Simulation summary

HSE06 on r2SCAN geometries run on amorphous Ga2O3, Ga atom (bonded to 5 O at 1.89 to 1.99 Å), defect-free, quenched sample 2 (remark: such values missed their lab check; a learned potential made the glass) finished: ⁷¹Ga quadrupolar coupling constant C_Q = 14.3 MHz
DFT (r2SCAN) run on amorphous form of InGaZnO₄, Ga atom (bonded to 4 O; 2.75 Å from the defect) at interstitial H (charge -1; as a hydroxyl; nearest metals In at 2.6 Å, Zn at 2.6 Å, Ga at 2.7 Å, Ga at 2.8 Å and In at 3.0 Å) (remark: such values missed their lab check; a learned potential made the glass; metals trap two of the electrons, and in HSE06 such forms are almost never as stable as charge +1; includes a lasting rearrangement of the glass) finished: ⁷¹Ga quadrupolar coupling constant C_Q = 13.0 MHz, electric-field-gradient (EFG) asymmetry η = 0.68
HSE06 on r2SCAN geometries run on amorphous Ga-Zn oxide (Ga:Zn = 1:1), Ga atom (bonded to 4 O; 3.38 Å from the defect) at an O vacancy (charge +2; the missing O was bonded to 2 Ga and 1 Zn; nearest metals Ga at 1.9 Å, Ga at 2.0 Å, Zn at 2.2 Å, Zn at 3.1 Å and Ga at 3.2 Å) (remark: such values missed their lab check; a learned potential made the glass; the sign means little, as η is near 1) finished: ⁷¹Ga quadrupolar coupling constant C_Q = -15.2 MHz
DFT (r2SCAN) run on amorphous multicomponent oxide with In, Ga and Zn cations in a mole ratio of 2:1:1, Ga atom (bonded to 4 O at 1.80 to 1.93 Å) (the lower in coupling of 2 such), undefected host, quenched structure no. 5 (remark: such values missed their lab check; a learned potential made the glass) finished: ⁷¹Ga quadrupolar coupling constant C_Q = -18.3 MHz, electric-field-gradient (EFG) asymmetry η = 0.40
LAK on r2SCAN geometries run on amorphous In-Ga-Zn oxide (In:Ga:Zn = 2:1:2), Ga atom (bonded to 4 O at 1.82 to 1.93 Å), defect-free, quenched sample 2 (remark: such values missed their lab check; a learned potential made the glass) finished: ⁷¹Ga quadrupolar coupling constant C_Q = 19.8 MHz
LAK on r2SCAN geometries run on amorphous oxide of Ga and Zn in the atomic ratio 5:1, Ga atom (with a share of the trapped electrons; neighbours O at 1.88, 1.91 and 2.01 Å; nearest metal Ga at 2.64 Å; 1.57 Å from the defect) at an O vacancy (charge 0; the missing O was bonded to 3 Ga; nearest metals Ga at 1.6 Å, Ga at 1.6 Å, Ga at 2.3 Å, Ga at 3.3 Å and Ga at 3.7 Å) (remark: such values missed their lab check; a learned potential made the glass) finished: ⁷¹Ga quadrupolar coupling constant C_Q = -23.7 MHz, electric-field-gradient (EFG) asymmetry η = 0.80
LAK on r2SCAN geometries run on amorphous oxide of In and Ga in the atomic ratio 1:2, Ga atom (bonded to 5 O; 2.70 Å from the defect) at interstitial H (charge -1; as a hydroxyl; nearest metals Ga at 2.3 Å, Ga at 2.6 Å, Ga at 2.7 Å, In at 2.8 Å and Ga at 3.1 Å) (remark: such values missed their lab check; a learned potential made the glass; metals trap two of the electrons, and in HSE06 such forms are almost never as stable as charge +1; includes a lasting rearrangement of the glass) finished: ⁷¹Ga quadrupolar coupling constant C_Q = -16.5 MHz
HSE06 on r2SCAN geometries run on amorphous oxide of In and Ga in the atomic ratio 1:5, Ga atom (bonded to 5 O at 1.92 to 2.03 Å), undefected host, quenched structure no. 1 (remark: such values missed their lab check; a learned potential made the glass) finished: ⁷¹Ga quadrupolar coupling constant C_Q = 20.0 MHz